Calculated properties

* the reaction N2* → 2 N* on Ni-terminated δ-Ni2Si(100) (axes b < a < c): harmonic transition-state theory on optB88-vdW//rev-vdW-DF2 (remark: the same calculation in rev-vdW-DF2 missed its lab check on barriers; a much lower path may exist) log10 k_fwd (s⁻¹) at 200 °C -15.2, log10 k_fwd (s⁻¹) at 300 °C -10.6, log10 k_fwd (s⁻¹) at 400 °C -7.4, log10 of the reverse rate constant in s⁻¹ at 300 °C, per site at unit coverages 0.6, log10 of the reactive sticking coefficient at 300 °C -18.4
* electron-attachment-induced fragmentation of vapor-phase SiH2(NiPr2) into SiH(NiPr2)⁻ and neutral H: CCSD(T)//ωB97X-D3(BJ) (remark: not checked against measurements) thermodynamic energy threshold E_thr at 0 K 2.02 eV
* ZnGaInO4 (space group P2/m), defect pair of antisite Zn on the Ga sublattice and an Al substitutional on Ga, Ga and Zn ordered in rows, charge 0, spin 1/2, about Cs symmetry, nucleus: O with 1 Al at 1.93 Å and 3 Zn at 1.99 to 2.00 Å, 2.51 Å from the atom with the most spin: HSE06 Fermi contact hyperfine coupling a_iso of ¹⁷O -17.2 MHz, A_dip(¹⁷O) (A∥ = A_iso + 2A_dip) -18.5 MHz, ¹⁷O nuclear quadrupole coupling e²Qq/h -2.80 MHz, quadrupolar asymmetry parameter ηQ 0.01, spin density integrated over the atom's Voronoi cell 0.106 electrons, l = 0 projected spin population in the atom's PAW sphere 0.003 electrons
* zinc-blende InP (space group F-43m), I on P's site: DD-RSH-CAM + a hydrogenic model with r2SCAN's band mass (+/2+) defect level above the top of the valence band 1.42 eV, (+/2+) defect level below the bottom of the conduction band 0.03 eV, (0/+) defect level above the top of the valence band 1.45 eV, (0/+) defect level below the bottom of the conduction band 0.00 eV
* Rh (space group Fm-3m), r2SCAN structure: r2SCAN + Boltzmann transport with a constant mean free path (remark: not checked against measurements) Δρ⊥/ρ0 (orbital, averaged over three axes, Bλ = 100 T·nm) 0.71 %, Δρ⊥/ρ0 (orbital, averaged over three axes, Bλ = 1000 T·nm) 20 %, orbital Δρ/ρ (B ∥ I, three-axis average, Bℓ = 100 T nm) 0.43 %, orbital Δρ/ρ (B ∥ I, three-axis average, Bℓ = 1000 T nm) 9.5 %
* oxygen ad-atom on a single freestanding sheet of 2H-phase WTe2: rev-vdW-DF2 (remark: the same atoms are lower as another defect; not checked against measurements) formation enthalpy of the neutral defect with respect to O2(g) 0.00 eV
* one Ag atom on free-standing monolayer 1H-WSe2 with two neighbouring Se vacancies in the upper face: r2SCAN+rVV10 (remark: not checked against measurements) energy barrier for penetration through the sheet from above, measured from the landing site 4.36 eV, permeation barrier through the sheet from the lower side, relative to the adsorption site where the atom lands 2.65 eV
* amorphous In-Zn oxide (In:Zn = 1:3), O atom (bonded to 2 In and 2 Zn; 2.97 Å from the defect) at an O vacancy holding one H (charge +1; as H on metal; the missing O was bonded to 2 In and 2 Zn; nearest metals In at 2.1 Å, Zn at 2.2 Å, In at 2.5 Å, Zn at 2.7 Å and Zn at 2.7 Å): r²SCAN (remark: not checked against measurements; a learned potential made the glass; without the cell's charged background, about 0.2 eV higher per unit of positive charge; with the core hole its sign may differ) initial-state O 1s core-level shift (CLS) from the mean O binding energy in the defect-free film 0.40 eV, O 1s binding energy shift in the initial-state approximation, relative to the same atom without the defect 0.11 eV
* 211 MAX phase AlTa2C: r2SCAN + SOC + Boltzmann transport (remark: the same calculation in r2SCAN missed its lab check) ρph along the a axis at 673 K 29.3 μΩ-cm, ρc(673 K), phonon-limited 203 μΩ-cm, average electrical resistivity over crystal directions at 673 K, phonon scattering only 40.9 μΩ-cm
* removal of one oxygen atom from an isolated TaO(OH) molecule to leave Ta(OH): B2GP-PLYP-D3(BJ)//ωB97X-D3(BJ) (remark: not checked against measurements; spin-contaminated) BDE(0 K) 8.32 eV
* Al-doped tetragonal (P42/nmc) HfO2 with Al on 6.25% of cation sites and compensating vacancies on 1.56% of O sites, in-plane lattice fixed to the polar phase's (111) plane at -2% biaxial strain, most stable orientation of this phase, one Hf30Al2O63 special quasirandom structure: r2SCAN+rVV10 (remark: not checked against measurements; the tetragonal cell is distorted, and is tetragonal only on average) shortest cell edge in the pseudocubic setting 5.032 Å, pseudocubic lattice parameter bpc, with apc ≤ bpc ≤ cpc 5.043 Å, longest pseudocubic lattice constant 5.165 Å
* bare (111) face of copper, tetrakis(dimethylamido)hafnium adsorbed on a full inhibitor layer of butanethiol (bound by BuSH → C4H9S* + ½ H2; 6.1 per nm²), less one molecule per cell,, 1.48 nm² periodic slab model: r2SCAN+rVV10 (remark: not checked against measurements) energy change on adsorption of the intact molecule (negative if bound) -0.70 eV
* Mo(110)-(2×1)-O (θ = 1/2, 3-fold hollow sites), O atom (in C5MoO5; bonded to C, and to Mo of the surface; O-C 1.18 Å, O-surface Mo 2.46 Å) of reacted Mo(CO)6 (split into C5MoO5 (on Mo and O) and CO (on Mo)), coverage = 0.89/nm2: r2SCAN on r2SCAN+rVV10 geometries (remark: other products may be lower) atoms-in-molecules (AIM) charge on O in the ground state -1.16 e, atoms-in-molecules (AIM) charge on O with the core vacancy present and its charge counted -0.76 e, change in adsorbate Bader electron population from the ground state to the core-hole state (overestimates electron transfer) 0.83
* methylated a-SiO2 (SiOCH model) with 2.8 Si-CH3 and 1.4 OH per nm², AlCl3 adsorbed, 1.45 nm² slab cell, gas phase at 10 Pa: transition-state theory on ωB97M-V//r2SCAN+rVV10 (remark: not checked against measurements; one patch of a glass that a learned potential made; the slab may have a lower form) log10 of the equilibrium fractional coverage by the intact molecule at 250 °C, ignoring reactions -0.2
* CoSb2-type RhP2: RPBE//rev-vdW-DF2 (remark: not checked against measurements) harmonic Gibbs free energy of formation at 200 °C from solid Rh and black phosphorus -0.625 eV per atom, harmonic Gibbs free energy of formation at 300 °C from solid Rh and black phosphorus -0.618 eV per atom, harmonic Gibbs free energy of formation at 400 °C from solid Rh and black phosphorus -0.612 eV per atom
* gaseous PHBr2, name: dibromophosphine: binary-encounter-Bethe (BEB) theory on Hartree-Fock orbitals with an ωB97M-V threshold (remark: not checked against measurements) 70 eV total electron ionisation (EI) cross-section 11.5 Å², 100 eV total electron ionisation (EI) cross-section 10.7 Å², 200 eV total electron ionisation (EI) cross-section 7.99 Å², 500 eV total electron ionisation (EI) cross-section 4.45 Å², 1000 eV total electron ionisation (EI) cross-section 2.64 Å²
* the gas-phase dissociative ionization e⁻ + Mo(O2CH)2 → Mo(O2CH)⁺ + O2CH + 2 e⁻: CCSD(T)//ωB97X-D3(BJ) (remark: not checked against measurements) thermodynamic energy threshold E_thr at 0 K 12.42 eV
* an isolated pair of neutral H and Ga atoms, lowest electronic state found, spin-unrestricted: scalar-relativistic r2SCAN spin-squared expectation value ⟨S²⟩ at 0.6 Å 2.00, spin-squared expectation value ⟨S²⟩ at 0.7 Å 0.00, spin-squared expectation value ⟨S²⟩ at 0.8 Å 0.00, spin-squared expectation value ⟨S²⟩ at 0.9 Å 0.00, spin-squared expectation value ⟨S²⟩ at 1 Å 0.00, spin-squared expectation value ⟨S²⟩ at 1.1 Å 0.00
* t-ZrO2 (P42/nmc), coherent with the (111) plane of the polar phase at -2% biaxial strain, in its own most stable orientation: HSE06 on r2SCAN+rVV10 geometries (remark: the same calculation in r2SCAN+rVV10 missed its lab check) ΔE relative to the polar Pca2_1 film 11.9 meV per formula unit
* bare TiN(100), reaction [C4H9S]* + MoOCl4 → Cl* + [C4H9S]MoOCl3 at a full inhibitor layer of butanethiol (bound by BuSH → C4H9S* + ½ H2; 5.6 per nm²), 1.78 nm² cell, gas at 10 Pa: transition-state theory on optB88-vdW//r2SCAN+rVV10 (remark: not checked against measurements; in the adsorbed product the ligand only bridges to the surface; other bonds change too; the reference layer relaxed to a lower form; with estimated vibrations) EA (Arrhenius) for volatile product desorption at 400 °C 1.28 eV, 400 °C desorption rate constant of the gaseous product, as log10(k/s⁻¹) 11.0
* In3Pd2 (space group P-3m1), DFT-r2SCAN optimised crystal structure: LAK + Boltzmann transport with a constant mean free path (remark: not checked against measurements) Δρ⊥/ρ0 (orbital, averaged over three axes, Bλ = 100 T·nm) 1.0 %, Δρ⊥/ρ0 (orbital, averaged over three axes, Bλ = 1000 T·nm) 33 %, orbital Δρ/ρ (B ∥ I, three-axis average, Bℓ = 100 T nm) 0.49 %, orbital Δρ/ρ (B ∥ I, three-axis average, Bℓ = 1000 T nm) 11 %
* Ag at the Cu(111)/C-terminated 3C-SiC(-1-1-1) coincidence interface, substitution at the most open Cu site, coverage one solute per 0.72 nm², 13 and 9 surface cells matched, relative rotation 13.9°, SiC strained -1.4% and -1.4%: r²SCAN (remark: not checked against measurements; an idealized interface, with no sites tried inside the SiC) energy of the segregated solute minus that of the solute on a substitutional site in bulk Cu -0.01 eV
* dissociative attachment (e + PN → P⁻ + N, gas phase), parent molecule: phosphorus mononitride: PBE0-D3(BJ)//ωB97X-D3(BJ) (remark: not checked against measurements) thermodynamic energy threshold E_thr at 0 K 5.14 eV
* AlH(N(CH3)2) surface species on Al-terminated RuAl(100): RPBE//rev-vdW-DF2 (remark: the same calculation in rev-vdW-DF2 missed its lab check) energy of formation from Al(s), CH4(g), NH3(g) and H2(g) 1.55 eV
* HfO2 (polar orthorhombic Pca2₁) doped with Sr on 3.12% of the cation sublattice and charge-balanced by vacancies on 1.56% of O sites, single-domain (111) epitaxial film at -3% in-plane biaxial strain, single Hf31SrO63 SQS, 1 ∥ long axis, 3 ∥ polarization defined relative to the fluorite phase: LDA (remark: not checked against measurements) C11 457 GPa, C22 401 GPa, C33 364 GPa, C23 134 GPa, C13 154 GPa, C12 198 GPa
* (2×1)-reconstructed Si0.5Ge0.5(100) surface with each dimer atom terminated by one hydrogen atom, etch step H2O2(g) → H2O (near the surface, with no covalent bond to it) + O (on the site's neighbour Si and a further Ge), with the surface's Si-Ge parted (the first reaction of H2O2 near the Si-Si back bond of (*Ge)(*GeH)(*Si)SiH), at a site with one Si that starts bonded to Si at 2.36, Si at 2.36, Si at 2.39 and Ge at 2.41 Å, 1.22 nm² cell: transition-state theory on rev-vdW-DF2//r2SCAN+rVV10 (remark: r2SCAN+rVV10 missed its lab check on barriers; another bond may react more easily; one random arrangement of the alloy) log10 of the forward rate per vacant site (s⁻¹) from the gas at a reactant partial pressure of 1 Torr and 25 °C -1.3, log10 of the forward rate per vacant site (s⁻¹) from the gas at a reactant partial pressure of 1 Torr and 250 °C 0.5, log10 of the forward rate per vacant site (s⁻¹) from the gas at a reactant partial pressure of 1 Torr and 600 °C 1.7, log₁₀[k(25 °C)/s⁻¹] for reaction from the adsorbed complex 4.6, log₁₀[k(250 °C)/s⁻¹] for reaction from the adsorbed complex 8.0, log₁₀[k(600 °C)/s⁻¹] for reaction from the adsorbed complex 9.9
* loss of one H atom from adsorbed CH3CH2CH2CH3 to the surface, forming CH3CH2CH2CH2* and H*, on Al-terminated Al3Ti(110): rev-vdW-DF2 (remark: not checked against measurements) ΔrE for separately adsorbed species 0.54 eV
* decomposition of surface-bound SiHF3 to surface-bound SiHF2 and fluorine adatom on Ir(211): harmonic transition-state theory on RPBE//rev-vdW-DF2 (remark: it probably has a faster way to split; DFT didn't follow the whole path) log10 of the reverse rate constant in s⁻¹ at 300 °C, per site at unit coverages 5.1, log10 of the reactive sticking coefficient at 300 °C -13.3
* aqueous conversion of [InF4(H2O)2]⁻ (octahedral, singlet) to [InF4(H2O)3]⁻ (pentagonal bipyramidal, singlet), balanced with H2O(l): ωB97M-V/SMD//B3LYP-D4 with 12 explicit outer waters and a learned potential's vibrations (remark: not checked against measurements; unsure by about 10 kJ/mol) ΔG° at 25 °C 50.0 kJ/mol
* an isolated pair of neutral F and Zn atoms, lowest electronic state found, relative to the separate atoms: scalar-relativistic CCSD(T) (remark: not checked against measurements) energy relative to the separated atoms at R = 0.45 Å 719.3 eV, energy relative to the separated atoms at R = 0.5 Å 518.7 eV, energy relative to the separated atoms at R = 0.6 Å 288.0 eV, energy relative to the separated atoms at R = 0.7 Å 170.5 eV, energy relative to the separated atoms at R = 0.8 Å 104.2 eV, energy relative to the separated atoms at R = 0.9 Å 62.32 eV
* monolayer WSe2, recoil ejection of Se from the surface, 6.259 eV primary knock-on atom Se in the topmost position, 3 Se–W bonds to the slab, directed along the normal toward vacuum, 1.51 nm² cell, 0 K, one simulation: r2SCAN molecular dynamics E_kin,⊥ of the Se atom at 14.93 fs 4.82 eV, E_kin,⊥ of the Se atom at 32.44 fs 2.79 eV, E_kin,⊥ of the Se atom at 52.03 fs 1.41 eV, E_kin,⊥ of the Se atom at 86.06 fs 0.68 eV, E_kin,⊥ of the Se atom at 128.06 fs 0.49 eV, E_kin,⊥ of the Se atom at 176.06 fs 0.37 eV
* gaseous InI2: PBE0-D3(BJ) molecular dipole moment 1.86 D, HOMO energy, E_HOMO -6.52 eV, calculated energy difference between the LUMO and the HOMO 2.24 eV, zero-point energy (ZPE) 2.4 kJ/mol, molar entropy under standard conditions of pressure, 298 K 348 J/(mol K), wavenumber of the strongest IR-active mode in the harmonic approximation 202 cm-1